DFT results

| crystal | space group | system | theory | remark | result |
|---|---|---|---|---|---|
| (110) Cu2CaO4 surface | I41/a, no. 88 | - | DFT-r2SCAN | - | surface energy σ 1.49 J/m2 |
| FeLa2LiO6 | I-42m, no. 121 | - | r2SCAN+U | the magnetic order is undecided | net magnetic moment μ 0.30 μB per atom |
| RuTiO3 | R-3, no. 148 | - | QSGW | - | minimum vertical gap Eg,dir in qsGW 2.04 eV |
| (010) MoMgCa2O6 surface | P21/c, no. 14 | - | DFT-PBEsol | - | ionisation energy 6.30 eV |
| Be3ScN3 | R-3 | - | DFT-r2SCAN | - | volume 8.3 Å3/atom |
| ReLa2H6 | Fm-3m, no. 225 | - | DFT-r2SCAN | - | ρ 7.20 g/cm3; energy relative to competing phases 49 meV/atom; cohesive energy of the solid 3.83 eV atom⁻¹; electronic density of states at the Fermi level N(EF) 0.49 per eV per atom |
| (110) CdBaH4 surface | Pnma, no. 62 | - | DFT-r2SCAN | - | surface energy σ 0.35 J/m2 |
| TaAlNi2O6 | R3, no. 146 | neutral O vacancy (VO) | r2SCAN+U | - | vacancy-induced change in total magnetic moment 0.00 μB |
| VW4Ge3 | I4/mcm | (211) surface | DFT-r2SCAN | - | surface energy σ 1.83 J/m2 |
| (031) Pt3Fe13 surface | Amm2, no. 38 | - | DFT-r2SCAN | - | surface energy σ 2.39 J/m2 |
| (0001) AuFe5Mn2N7 surface | R3m, no. 160 | slab: large | DFT-r2SCAN | - | r2SCAN-calculated adsorption energy E_ads for COOH -0.16 eV; r2SCAN-calculated adsorption energy E_ads for HCOO -0.69 eV; E_ads(COOH) − E_ads(HCOO) (r2SCAN) 0.54 eV |
| Sn6Ni7Zr6 | P-4m2, no. 115 | - | DFT-r2SCAN | - | bulk modulus K 136 GPa |